DFT results

crystal, system, functional, remark, "imaginary vibrational frequency of C in the fixed host, lowest of three modes [cm^-1]", second-highest of the three vibrational frequencies of C in the frozen host [cm^-1], wavenumber of the highest of three localised carbon modes in a rigid host [cm^-1]
added carbon atom in amorphous Ti35Al15N50, "in one cell, at the highest saddle of the easiest endless path, with nearby atoms N 1.90, Ti 1.94, Ti 2.15, Ti 2.19 Å away", r2SCAN meta-GGA, a learned potential made the glass, 172, 395, 704